Simulation summary

IrB$_{2}$ (P6$_{3}$/mmc) was studied in r²SCAN, where its formation energy equals -0.06 eV per atom.
Al$_{5}$ZnIr$_{6}$ (Cmmm) was studied in r²SCAN, where its formation energy equals -0.95 eV per atom.